Computed values

Calculations on InAlS3 [R3c] (-1.5% uniaxial strain along [0001]) with r2SCAN meta-GGA yield an E_strain of 1.711 meV atom⁻¹ and an axial stress under uniaxial loading (tensile positive) of -1.871 GPa. Calculations on monoclinic Pb2CdSnSe4 [P2/m, #10] with DFT (PBEsol) yield a volume per atom of 26 A^3/atom. Calculations on rhombohedral ordered Sc0.5In0.5N [R-3m, #166] (under biaxial strain of +2.4% in the (0001) plane) with HSE06 hybrid DFT yield a calculated VBM–CBM gap of 2.9 eV. With DFT-LDA, we obtain for cubic LuZr3N4 [Pm-3m, #221] a minimum optical phonon frequency ω_min at the Γ point (imaginary modes negative) of 175.2 cm⁻¹. With DFT (PBEsol), we obtain for hexagonal ZrTiOSe [P-6m2, #187] a volume per atom of 14 A^3/atom. With PET-MAD-S 1.6 (machine-learned potential), we obtain for orthorhombic K2CaH3F [Immm, #71] (under biaxial strain of +1% in the (001) plane) (remark: without LO-TO splitting) a top zone-centre optical mode of 1256 cm⁻¹. With r2SCAN meta-GGA, we obtain for tetragonal HfVSn [I4/mmm, #139] a density of states within about 0.2 eV of the Fermi energy of 0.572 states/eV per atom. With BEEF-vdW, we obtain for orthorhombic Au3Cu5 [Cmmm, #65] (pressurized to 12 GPa) a density of states within about 0.2 eV of the Fermi energy of 0.288 states/eV per atom. With WC, we obtain for rhombohedral K4BeBi2 [R-3m, #166] a volume per atom of 41 A^3/atom. With r2SCAN meta-GGA, we obtain for orthorhombic CsPSSe2 [Immm, #71] (remark: without LO-TO splitting) a top zone-centre optical mode of 518 cm⁻¹. Calculations on tetragonal Nb3Ru4Cu [I4/mmm, #139] with vdW-DF-cx (remark: doubtful: it includes the strain energy of another functional's geometry) yield a formation energy per atom of -0.2 eV per atom. With WC, we obtain for KF3 [R-3m] a formation energy per atom of -1.4 eV per atom. Calculations on rhombohedral CaGeF6 [R-3, #148] with HSEsol+SOC yield an electron effective mass m* of 0.63 m_0. Calculations on tetragonal gallium(III) arsenide [P4/nmm, #129] with rev-vdW-DF2 yield a density of states within about 0.2 eV of the Fermi energy of 0.258 states/eV per atom and a Fermi velocity averaged over the Fermi surface of 4.569 10⁵ m/s. Calculations on tetragonal NiCo2In3 [P4/mmm, #123] with rVV10 yield a volume per atom of 16 A^3/atom. Calculations on tetragonal V3Mn2Fe [P4/mmm, #123] with DFT-LDA yield a magnetization M of 0.1 Bohr magnetons per atom.